Calculated properties

[DFT (PBEsol)] Al3N2P (space group Cm), neutral N vacancy (site 4 of 4), 36-atom cell (remark: doubtful: the moment doesn't fit the electron count, so bands are partly filled on this k-mesh): net μ_spin per cell = 0.853 μ_B, max. atomic spin moment ms = 0.047 μ_B
[WC] Ti₆TaIn₅ (space group Cmmm, orthorhombic): density of states within about 0.4 eV of the Fermi energy = 0.965 states/eV per atom
[HSE06 hybrid DFT] Sr₅InAl₈ (space group R-3m, rhombohedral), neutral In-on-Sr antisite defect (18-fold site), 28-atom simulation cell: density of states within about 0.4 eV of the Fermi energy = 0.372 states/eV per atom
[r²SCAN+SOC] Y2IrRh (space group Fm-3m), Ag substituting for Ir, 1 in 8: substitution energy E_sub = 1.19 eV
[OFR2] BeSnPAs (space group Cc, monoclinic), B-on-Be substitution, 1 in every 8 substituted (remark: doubtful: it includes the strain energy of another functional's geometry): substitution energy E_sub = 1.62 eV
[HSE12] AgAlTe2 (space group P21/c): computed Eg = 2.26 eV; vs expt.: AgAlTe2 (chalcopyrite, I-42d): band gap 2.27 eV (300 K)
[r2SCAN meta-GGA] NbPd₂ (space group Immm, orthorhombic), Zr-on-Nb substitution, 1 in every 9 substituted: density of states within about 0.4 eV of the Fermi energy = 0.607 states/eV per atom
[HSE06 hybrid DFT] K2PuCl6 (space group C2/m), (110) surface, 5.9 Å film: CBM depth below vacuum = 4.91 eV
[r2SCAN meta-GGA] PtNb₂Se₆ (space group C2/m, monoclinic), neutral interstitial O, 27-atom simulation cell: density of states within about 0.4 eV of the Fermi energy = 0.200 states/eV per atom
[r²SCAN+rVV10] trirutile Ta₂VO₆, Si-on-O substitution (site 1 of 2), 1 in every 24 substituted (remark: not the ground state): substitution energy E_sub = 8.88 eV
[DFT-LDA] La₃BiSe₂ (10-10) (space group P-3m1, trigonal), 15.2 Å slab: computed Eg = 0.00 eV
[PET-MAD-S 1.6 (machine-learned potential)] Ti₃Sn (space group Pm-3m, cubic), Ga-on-Sn substitution, 1 in every 8 substituted: substitution energy E_sub = -0.04 eV
[HSE06 hybrid DFT] Mg₄FeRh₅ (101) (space group P4/mmm, tetragonal), 6.0 Å slab: total magnetic moment per atom = 0.66 μB per atom
[rVV10] TaW3S2Se6 (space group Pm), neutral W-on-Se antisite (site 5 of 6), 24-atom cell, from the pure elements: formation enthalpy = 5.15 eV
[DFT (PBEsol)] BaPd₂SnSb (100) (space group P4/nmm, tetragonal), 4.7 Å slab: γ_surf = 0.78 J/m^2
[PBEsol+D3] ilmenite-type zinc metasilicate (space group R-3, rhombohedral), As-on-Si substitution, 1 in every 8 substituted: net μ_spin per cell = 0.926 μ_B, max. atomic spin moment ms = 0.220 μ_B